Computed values

Within harmonic transition-state theory on optB88-vdW//rev-vdW-DF2, the reaction CH3OH* → CH3* + OH* on Ru(10-15) precovered with 2.2 tmm per nm² (1.35 nm² cell, tmm: trimethylenemethane) (remark: the same calculation in rev-vdW-DF2 missed its lab check on clean surfaces' barriers; the layer has a lower arrangement that the search missed; counts from the reactant's rearranged layer; the search may have missed a lower arrangement of the layer) is found to have a log10 of the reaction probability per collision from the gas (300 °C, if the layer doesn't block it) of -8.4.